First-principles data

Q: What does optB88-vdW//rev-vdW-DF2 give for Rh(CH3C(O)CHC(CH2)O)(acac)* → Rh(acac)* + CH3C(O)CHC(CH2)O* on the Rh(111) surface (acac: acetylacetonate) (remark: the same calculation in rev-vdW-DF2 missed its lab check; DFT didn't follow the whole path)?
A: The activation energy from the adsorbed reactant is 1.26 eV.

Q: What does ωB97X-D3(BJ) give for the product complex for the gas-phase ligand-exchange reaction MoO2F2 + Al(CH3)3 → MoO2(CH3)F + Al(CH3)2F (singlet)?
A: The length of the Mo–F bond that is cleaved in the reaction is 2.27 Å, the Mo–F Mayer BO (bond cleaved in the reaction) is 0.28, the length of the Al–C bond that is cleaved in the reaction is 3.79 Å, the Al–C Mayer BO (bond cleaved in the reaction) is 0.00, the d(Mo–C) for the bond formed by the reaction is 2.08 Å and the Mayer bond order of the new Mo–C bond made by the reaction is 1.16.

Q: What does LAK on r2SCAN geometries give for a Zn atom (bonded to 3 O; to 4 O without the defect; 2.28 Å from the defect) at an O vacancy (charge +2; the missing O was bonded to 2 Ga and 1 Zn; nearest metals Ga at 2.2 Å, Zn at 2.3 Å, Ga at 2.6 Å, Zn at 3.0 Å and Ga at 3.3 Å) in a-InGaZnO4 at a low density of 5.24 g/cm³ (remark: such values missed their lab check; a learned potential made the glass; the structure isn't a minimum in HSE06; includes a lasting rearrangement of the glass)?
A: The ⁶⁷Zn quadrupole coupling C_Q (eQV_zz/h) is 45.3 MHz.

Q: What does r²SCAN give for a substitutional Ga impurity at the Al site paired with the H interstitial (Ga_Al–H_i) in α-Al2O3 (R-3c) (charge -1, C3 symmetry, local vibrational mode: the highest of 2, mainly a stretch of Ga-H)?
A: The mode kinetic energy fraction on the defect H is 0.98 and the angle between the c axis and the displacement of the defect H atom is 0 °.

Task: estimate the rev-vdW-DF2 result for bond cleavage in CH3CH(CH3)OH* yielding CH3CH(CH2)OH* and H* on the (0001) facet of Ru after preadsorption of 1.9 C5H4Et per nm² (1.59 nm² cell) (remark: this method missed its lab check on clean surfaces' barriers; any barrier to entering the layer is left out).
Answer: transition-state energy referenced to the vapor-phase reactant 0.11 eV

Task: estimate the ωB97X-D3(BJ) result for the gas-phase reaction of Ir(CH2CHCH2)(CO)3 with SiH2Cl2 giving the oxidative-addition product Ir(CH2CHCH2)(SiH2Cl)Cl(CO)3.
Answer: activation entropy at 298 K and 1 bar relative to the separated reactants on the singlet surface -171.4 J/(mol K) and change in zero-point energy on going from the free reactants to the singlet transition state 1.0 kJ/mol

Q: What does PBE0-D3(BJ) give for the gas-phase reaction [ZnMeCl]2 → 2 ZnMeCl (remark: not checked against measurements)?
A: The reaction enthalpy for dissociation at 298 K is 65.7 kJ/mol and the reaction entropy ΔS_r (298 K, 1 bar) is 115 J/(mol K).

Task: estimate the r2SCAN+rVV10 result for the etch step (*NH)3SiF + HF(g) → (*NH)2SiF2 + *NH2 (HF breaking the Si-N back bond; NH in place of three of the site's O neighbours) on hydroxylated α-cristobalite SiO2(101) with 4.9 single silanols per nm² (1.63 nm² cell).
Answer: ZPE correction to the activation energy from the adsorbed state -0.03 eV, zero-point correction to the apparent activation barrier, measured from the separated reactants 0.05 eV, zero-point energy change upon adsorption prior to reaction 0.08 eV and zero-point contribution to the reaction energy, referenced to the separated reactants and taken to the product 0.13 eV

Task: estimate the r2SCAN+rVV10 result for AlMe2Cl adsorbed on Si(100)-(2×1), with one Cl on each dimer atom (coverage 0.85 per nm², intact) (remark: not checked against measurements; at best metastable, as a reacted form is lower in r2SCAN+rVV10).
Answer: energy of adsorption from one-half of an isolated [(CH3)2AlCl]2 molecule 0.32 eV

Q: What does scalar-relativistic ωB97M-V give for an isolated pair of neutral Sr and Y atoms (lowest electronic state found, spin-unrestricted) (remark: unlike r2SCAN's)?
A: The number of unpaired electrons (n_α − n_β) at r = 2 Å is 1, the number of unpaired electrons (n_α − n_β) at r = 2.2 Å is 1, the number of unpaired electrons (n_α − n_β) at r = 2.8 Å is 3 and the number of unpaired electrons (n_α − n_β) at r = 3 Å is 3.

Task: estimate the ωB97M-V//ωB97X-D3(BJ) result for the gas-phase dissociative electron attachment e⁻ + AlMe2(SiH3) → AlMe2 + SiH3⁻ (remark: not checked against measurements).
Answer: E_th (thermochemical, 0 K) 1.63 eV

Q: What does r²SCAN give for a substitutional Co impurity at the vanadium site (Co_V) in V2N (P-31m)?
A: The partial charge on cobalt from Bader analysis is 0.16 e, the Co site moment, m(Co) is 1.50 μB, the Ω_rel is -0.9 Å3 and the closest Co-N contact is 1.93 Å.

Task: estimate the optB88-vdW//rev-vdW-DF2 result for *CH3NC → *CH2NC + *H over Mo(110) (remark: the same calculation in rev-vdW-DF2 missed its lab check).
Answer: activation energy from the adsorbed reactant 1.02 eV

Q: What does r2SCAN on r2SCAN+rVV10 geometries give for one CO molecule in hydrogenated amorphous silicon carbonitride (a-SiCN:H, 21 at.% H, Si46N32C26H28 cell) (at one cell's bottleneck, in a ring of 11 Si, 7 C and 4 N atoms, centred 1.87 Å from the nearest atom of the undisturbed glass, closest contact O to H 2.07 Å) (remark: not checked against measurements; the glass is a bond-switching model; for the intact gas, which may also react with the glass)?
A: The activation energy for permeation, from the gas phase to the top of the easiest path through the glass is 0.77 eV.

Task: estimate the LDA result for perovskite-type SrZrO3 ((111) film at -2% biaxial strain, space group P21/c, pseudocubic axes a ≤ b ≤ c, single domain at 0 K and fixed strain) (remark: not checked against measurements).
Answer: out-of-plane differential permittivity averaged over fields from −1 to +1 MV/cm 31.4, change in out-of-plane polarization from 0 to 1 MV/cm 2.69 μC/cm2 and out-of-plane energy storage density at 1 MV/cm 1.35 J/cm³

Q: What does rev-vdW-DF2 give for Au_S defect in a free-standing 1T-SnS2 monolayer?
A: The q at E_F = E_VBM + E_g/2 is 1 e.

Q: What does PBEsol on r2SCAN+rVV10 geometries give for a free-standing (001) slab of tetragonal (P42/nmc) HfO2 with 6 cation layers (indexed on a 3.6 × 3.6 × 5.2 Å cell, with 1 HCl taken up on each face per 25 Å² cell) (remark: not checked against measurements; the film left that phase as it relaxed, and what it became depends on the search; sensitive to the arrangement of H)?
A: The magnitude of the vacuum potential step across the slab is 0.22 eV.

Q: What does ωB97M-V//ωB97X-D3(BJ) give for the gas-phase dissociative ionization e⁻ + GeF4(NHMe2) → GeF4 + HNMe2⁺ + 2 e⁻ (remark: not checked against measurements)?
A: The E_th (thermochemical, 0 K) is 9.18 eV.

Q: What does LAK on r2SCAN geometries give for 4H-SiC (space group P6₃mc) with 0.781% of the Si atoms replaced by P (3.8×10²⁰ cm⁻³) (periodic array of neutral dopants, site beside 4 C (quasi-cubic), at the undoped r2SCAN lattice, site symmetry 3m, no spin-orbit coupling) (remark: not checked against measurements; another form is close in energy, and other methods may prefer it)?
A: The free-electron count per dopant is 1.

Q: What does rev-vdW-DF2//r2SCAN+rVV10 give for the reaction Ru(tmm)(CO)3 → Ru(tmm)(CO)2* + CO* (Ru(tmm)(CO)3 = tricarbonyl(trimethylenemethane)ruthenium) at a full inhibitor layer of butanethiol (bound by BuSH → C4H9S* + H*; 5.1 per nm²) on bare C54-TiSi2(001) (1.57 nm² cell) (remark: not checked against measurements; a surface atom is drawn up, over an unknown barrier; from a constrained structure, not a true saddle; other bonds change too; the slab has a lower form)?
A: The E_TS relative to the separated reactants is 3.61 eV, the barrier height measured from the adsorbed state is 3.94 eV and the change in transition-state energy on inhibition, inhibited minus uninhibited, most favourable site on each surface is 5.87 eV.

Task: estimate the PBE0-D3(BJ)//ωB97X-D3(BJ) result for the gas-phase dissociative ionization e⁻ + InMe(NHMe) → InMe⁺ + NHMe + 2 e⁻ (remark: not checked against measurements).
Answer: E_th (thermochemical, 0 K) 8.57 eV

Task: estimate the r2SCAN-D4//ωB97X-D3(BJ) result for gas-phase ligand exchange between NbF5 and AlCl3 to form NbClF4 and AlCl2F (remark: not checked against measurements).
Answer: reaction enthalpy ΔH_r (298 K) 4.2 kJ/mol

Task: estimate the LAK on r2SCAN geometries result for a Zn atom (bonded to 5 O; to 6 O without the defect; 3.11 Å from the defect) at interstitial H (charge -1; as a hydroxyl; nearest metals Zn at 2.5 Å, Ga at 2.9 Å, In at 2.9 Å, Ga at 2.9 Å and In at 3.0 Å) in amorphous phase of In-Ga-Zn-O with 3:1:2 cation stoichiometry (remark: such values missed their lab check; a learned potential made the glass; it may ionize in a larger cell; metals trap two of the electrons, and in HSE06 such forms are almost never as stable as charge +1).
Answer: ⁶⁷Zn quadrupole coupling C_Q (eQV_zz/h) 13.0 MHz

Q: What does PBEsol + Boltzmann transport give for pristine, atomically flat Cu(322) surface of fcc Cu (primitive surface cell) (remark: the same calculation in r2SCAN missed its lab check)?
A: The diffuse scattering fraction 1 - p (0 for specular scattering) is 0.362, the excess resistivity × film thickness per surface, thick-film limit, mean over current directions is 4.22 μΩ cm nm, the Δρ·d per surface, thick-film limit, I ∥ [01-1] is 3.23 μΩ cm nm, the Δρ·d per surface, thick-film limit, I ∥ [4-3-3] is 5.20 μΩ cm nm, the 1 - p, unrelaxed (0 for a specular surface) is 0.367 and the thickness-normalised excess resistivity Δρ·d for one surface of a thick film, 100% diffuse scattering is 11.64 μΩ cm nm.

Task: estimate the rev-vdW-DF2//r2SCAN+rVV10 result for the reaction [C4H12NSi]* + Mo(NMe2)4 → NMe2* + [C4H12NSi]Mo(NMe2)3* (Mo(NMe2)4 = tetrakis(dimethylamido)molybdenum) at a full inhibitor layer of bis(dimethylamino)dimethylsilane (bound by SiMe2(NMe2)2 → SiC4H12N* + C2H6N*; 1.1 per nm²) on clean TiN(100) (1.78 nm² cell) (remark: not checked against measurements; its electronic state is in doubt).
Answer: reaction energy before product desorption, relative to the separated reactants 1.10 eV

Task: estimate the PBEsol at r2SCAN's lattice result for B on Si's site in HfSiO4 (I41/amd) (charge -1, D2d symmetry).
Answer: average distance between the defect B atom and 4 neighboring O atoms 1.511 Å

Task: estimate the r2SCAN + Boltzmann transport with a constant mean free path result for ZrSiTe (P4/nmm) (r2SCAN structure) (remark: this method missed its lab check; without dispersion, so weakly bound layers or chains may lie too far apart; so anisotropic that a polycrystal's value can lie far from the mean).
Answer: ordinary low-field Hall coefficient R_H for B ∥ a at 295 K (negative for electrons) -13.8 ×10⁻¹⁰ m³/C, low-field ordinary R_H (295 K, H ∥ c) 1.10 ×10⁻¹⁰ m³/C and ordinary Hall effect (OHE) coefficient averaged over orientations at 295 K (weak field, negative for electrons) -8.80 ×10⁻¹⁰ m³/C

Q: What does DD-PBE0 on HSE06 geometries give for a substitutional Ti impurity at the Si site paired with a N vacancy defect (TiSi–VN) in β-Si3N4 (charge -2, spin 1/2, on the N site with 3 Si at a mean 1.74 Å, about Cs symmetry, nucleus: Si with 4 N at 1.67 to 1.75 Å, 2.99 Å from the atom with the most spin, mean of 2 alike)?
A: The Voronoi spin population of the atom is 0.003 electrons.

Q: What does r2SCAN+rVV10//rev-vdW-DF2 give for the reaction of adsorbed Ir(CO)3 with adsorbed AlH3Cl to form adsorbed IrH(CO)3 and AlH2Cl on Ir(111) (remark: the same calculation in rev-vdW-DF2 missed its lab check; a bond is so stretched that an adsorbate may be little more than its pieces; an earlier saddle may be higher)?
A: The activation energy E_a (reference: reactants adsorbed separately) is 0.43 eV.

Q: What does optB88-vdW//rev-vdW-DF2 give for Cl atom transfer from adsorbed SiCl4 to the Si-terminated NbSi2(10-12) surface, leaving SiCl3* (remark: the same calculation in rev-vdW-DF2 missed its lab check)?
A: The activation energy from the adsorbed reactant is 0.50 eV and the transition-state energy referenced to the vapor-phase reactant is -0.02 eV.

Q: What does r2SCAN+rVV10 give for initially bare Si0.5Ge0.5(100), with buckled dimers (p(2×2)), after adsorbing 4.9 F per nm² (1.23 nm² cell) (remark: a rebuilt layer, which a real surface needn't reach; one random arrangement of the alloy; this method missed its lab check on level shifts)?
A: The HOMO level of the slab's upper half relative to vacuum is -5.89 eV and the lowest unoccupied state in the upper half of the slab, referenced to the vacuum level is -5.42 eV.

Task: estimate the ωB97M-V//r2SCAN+rVV10 result for the reaction HfCl2* + F* + HCl(g) → HfCl3* + HF(g) at a top Hf atom (originally bonded to 6 F) on (100) HfF4 (1.52 nm² cell) (remark: not checked against measurements; a state may be metastable).
Answer: reaction energy ΔE for taking up the ligand 0.58 eV